PBE run on K3PS2Se2 (space group Fmm2) finished: electron effective mass = 0.91 electron masses
r2SCAN run on RbAgO (space group P4/nmm), on the lattice of RbKO finished: electron effective mass = 0.62 electron masses